First-principles data

rhombohedral AuCsF6 (R-3, rhombohedral) / HSE06 with spin-orbit coupling / excess of the least direct gap over the band gap by HSE06 with spin-orbit coupling 0.10 eV / narrowing of HSE06's band gap by spin-orbit coupling 0.13 eV
tetragonal ScOI (P4/nmm, tetragonal) / HSE06 with spin-orbit coupling / excess of the least direct gap over the band gap by HSE06 with spin-orbit coupling 0.41 eV / narrowing of HSE06's band gap by spin-orbit coupling 0.05 eV